{"compound": "Ba2Mn2FeCoP4", "space_group": "C222", "system": "at 9 GPa", "method": "HLE17", "calculated band gap [eV]": 0.0}
{"compound": "Li2BaSrP2", "space_group": "P-3m1", "method": "WC", "mean electron effective mass [electron masses]": 0.48}
{"compound": "orthorhombic V2TiWS8", "space_group": "Pmm2", "method": "PBEsol+DMFT", "largest lasting moment of a d shell in the paramagnet [μB]": 0.677, "largest instantaneous moment of a d shell [μB]": 1.839, "mass enhancement of the quasiparticles": 1.496}
{"compound": "orthorhombic In3AlN3As", "space_group": "Pmm2", "method": "vdW-DF3-opt1", "volume [Å³ per atom]": 17}
{"compound": "monoclinic MgCu2In2S5", "space_group": "Cm", "system": "+3% (010) biaxial strain", "method": "r2SCAN+D4", "volume [Å³ per atom]": 22}
{"compound": "SrLaCuGa", "space_group": "F-43m", "system": "on the lattice of CaLaCuGa", "method": "hybrid DFT (HSE06)", "density of states within about 0.2 eV of the Fermi level [states/eV per atom]": 0.599, "mean Fermi velocity [10⁵ m/s]": 4.866}
{"compound": "cubic K3BiTe4", "space_group": "I-43m", "method": "DFT (PBEsol)", "formation energy [eV per atom]": -0.6}
{"compound": "tetragonal LaAgTe", "space_group": "P4/nmm", "method": "PET-MAD-S 1.6 (machine-learned potential)", "remark": "without LO-TO splitting", "highest zone-center phonon frequency [cm⁻¹]": 134}
{"compound": "tetragonal HfTiZrPd", "space_group": "P4mm", "method": "DFT (r2SCAN)", "resistivity at 300 K [μΩ cm]": 45}
{"compound": "cubic Nb6RhAu", "space_group": "Pm-3", "method": "HSE03", "remark": "without LO-TO splitting", "highest zone-center phonon frequency [cm⁻¹]": 282}
{"compound": "tetragonal SrGaAlS4", "space_group": "P4/nbm", "method": "r2SCAN+D3(BJ)-ATM", "hole mass (harmonic mean over directions) [m_e]": 0.906, "highest zone-centre vibration of the computed cell [cm⁻¹]": 474.7}
{"compound": "triclinic ordered InAl0.5Ga0.5Se3", "space_group": "P1", "method": "rev-vdW-DF2", "remark": "doubtful: it includes the strain energy of another functional's geometry", "formation energy [eV per atom]": -0.6}